formula	space group	functional	remark	highest phonon wavenumber at q = 0 (without LO–TO splitting) [cm^-1]
orthorhombic Ca2TiNbO6	No. 25	SevenNet-0 (machine-learned potential)	without LO-TO splitting	605